Computed values

When a free-standing (001) film of 6 cation layers cut from polar orthorhombic (Pca21) HfO2 (polar axis c, at -1.5% biaxial strain, bare, faces named by its polarization as cut) is calculated with r2SCAN+rVV10 (remark: not checked against measurements), the energy of the equally strained crystal that it was cut from relative to the bulk monoclinic (P21/c) phase without strain is 69.4 meV per cation.